Calculated properties

Calculations on N on O's site next to Si on Y's site in cubic Y2O3 (Ia-3) (charge -2, on the Y site with 6 O at 2.25 to 2.33 Å, atom: N with 1 Si at 1.72 Å and 3 Y at 2.33 to 2.40 Å, part of the defect) with r²SCAN ΔSCF (remark: such values missed their lab check) yield a N 1s core-level shift with respect to N_O in the -1 charge state of 0.55 eV, a N 1s initial-state CLS vs. N_O (q = -1) of 0.40 eV and a final-state relaxation contribution to the N 1s BE shift (reference: N on the O sublattice at charge -1) of 0.15 eV. Calculations on Ni on In's site at the P core of the perfect 60° dislocation in InP (F-43m) (Burgers vector 1/2⟨110⟩, line along ⟨110⟩, glide plane (111), core structure: glide set, with a 5/7 ring and a single period, one defect per 16.7 Å of line) with DFT (r2SCAN) (remark: this method missed its lab check in Si; includes the potential of a charged line, which depends on the cell) yield a defect–dislocation binding energy (>0 attractive), Fermi level 63% up the band gap, core charge +1, bulk charge -1 of 0.80 eV and an E_b to the dislocation (q = -1, E_b > 0 attractive) of 0.21 eV. Calculations on In on Ga's site at the perfect basal screw dislocation in GaN (P63mc) (Burgers vector 1/3⟨11-20⟩, line along ⟨11-20⟩, core structure: shuffle set, in the middle of a six-membered ring, one defect per 12.7 Å of line) with dielectric-dependent r²SCAN hybrid on r²SCAN geometries (remark: the same calculation in r2SCAN missed its lab check in Si) yield an E_b to the dislocation (q = 0, E_b > 0 attractive) of 0.82 eV. Calculations on chlorine substituting for oxygen in amorphous indium gallium zinc oxide (In:Ga:Zn = 5:1:6) (O site originally coordinated by three Zn at 1.94, 1.97 and 2.03 Å and one In at 2.10 Å) with hybrid DFT (HSE06) (remark: a learned potential made the glass; not checked against measurements; one site in one model; includes a lasting rearrangement of the glass) yield a Fermi level, counted upwards from the conduction band minimum, at which the ion takes two electrons and parts into a neutral O vacancy and a distant ion (charge +1) of 1.06 eV. With RPBE on rescaled r²SCAN geometries, we obtain for cleavage through a sheet of Ni on Al sites in the (111) plane of Al (Fm-3m, #225) (Ni areal density 3.63 nm⁻², i.e. 1 per 4 in-plane primitive cells, uncharged cell, interlayer spacing 2.30 Å at the cut) (remark: not checked against measurements) a Griffith work of fracture after relaxation (both fracture surfaces together) of 1.59 J m-2. With HSE06 ΔSCF on r²SCAN+rVV10 geometries, we obtain for a C atom (bonded to H and 2 C) of intact adsorbed acetylacetone (enol) on bare anatase TiO2(101) (coverage 0.86 per nm²) (remark: not checked against measurements) a C 1s core-level shift with respect to the C bound to H and 2 C atoms in gaseous Hacac of 0.36 eV. Calculations on the recoil ejection of GeH from the surface of Ge(100)-(2×1), with one H on each dimer atom (kick 25° from the outward normal at a random open azimuth to the group GeH as a whole, which has 3 Ge-Ge bonds to the surface and whose Ge lies 1.45 Å below the highest atom, 1.28 nm² cell at 0 K) with r²SCAN+rVV10 on r²SCAN geometries (remark: the same calculation in r2SCAN missed its lab check on differences between elements' cohesive energies) yield a frozen-fragment dissociation energy for loss of neutral GeH of 6.01 eV. With rev-vdW-DF2, we obtain for the reaction Al(CH3)3* → Al(CH3)2* + CH3* on Al-terminated θ-CuAl2(001) precovered with 3.8 (Cp) per nm² (1.83 nm² surface supercell) (remark: this method missed its lab check on clean surfaces' barriers; the barrier may be far too high, as the path may not begin at the reactant's lowest pose; the surface itself rearranges; the layer rearranges into a higher form than its reference, and a lower one may exist; the search may have missed a lower arrangement of the layer; it binds differently on the clean surface; the clean surface's cell may differ in width) an E_TS(covered) − E_TS(clean), both relative to the gas phase of 1.59 eV.